Simulation summary

compound & system & theory & remark & Bader charge of In (ground state) [e] & Bader charge of In (with the core hole, counting its charge) [e] & adsorbate's gain of Bader electrons with the core hole (which overstates the charge transfer) \\
\hline
Si$_{0.5}$Ge$_{0.5}$(100) with all dimers as OH–Si–Ge–H, alternating in orientation along the row & In atom (in C2H6In; bonded to 2 C, and to O of the surface) of the adsorbed product of the step O-H* + InMe3 → O-InMe2* + CH4, surface concentration Γ = 0.82 nm⁻² & r²SCAN on r²SCAN+rVV10 geometries & one random arrangement of the alloy; the product may have lower forms & 1.34 & 1.70 & 0.30 \\